According to G0W0@ωB97X-D3(BJ)//ωB97X-D3(BJ), gaseous TiCp(NH2)2 (name: diamido(cyclopentadienyl)titanium) (remark: not checked against measurements) has a binding energy of occupied level 13 (counted from the highest, with levels of like energy grouped) of 25.2 eV and a binding energy of occupied level 14 (counted from the highest, with levels of like energy grouped) of 26.9 eV.
According to hybrid DFT (HSE06), the Ge(Zr)-F(i) associate in monoclinic zirconium oxide (charge 0, spin 1/2, about C1 symmetry, nucleus: Zr with 7 O at 2.08 to 2.36 Å and 1 F at 2.15 Å, 2.21 Å from the atom with the most spin) (remark: a lower, rearranged state exists) has a net spin on the atom (in its Voronoi cell) of -0.015 electrons, a net s spin on the atom (in its PAW sphere) of -0.003 electrons, a net p spin on the atom (in its PAW sphere) of -0.001 electrons and a net d spin on the atom (in its PAW sphere) of -0.011 electrons.
At the transition-state theory on RPBE//r2SCAN+rVV10 level, the reaction O-H* + O-TiI3* → (O)2TiI2* + HI (later ligand exchange; following O-H* + TiI4 → O-TiI3* + HI; the grafted Ti is bonded to one O and one OH of the surface) on hydroxylated TiO2 (anatase) (001), 4.7 terminal OH/nm^2 (1.28 nm² cell) (remark: r2SCAN+rVV10 missed its lab check on barriers) shows a log10 of the rate constant of crossing the barrier in s⁻¹ (100 °C) of 10.1, a log10 of the rate constant of crossing the barrier in s⁻¹ (200 °C) of 10.5, a log10 of the rate constant of crossing the barrier in s⁻¹ (300 °C) of 10.8 and a log10 of the rate constant of crossing the barrier in s⁻¹ (400 °C) of 11.0.
At the rev-vdW-DF2 level, the band of the scissor of NH2 bonded to two Mo (one mode per cell) at the reacting site before the step NH2* → NH* + H* (earlier: NH2 is adsorbed alone) on bare Mo(110) (1.1 nm² cell) (remark: such values missed their lab check in r2SCAN+rVV10) shows a harmonic wavenumber of 1492 cm-1.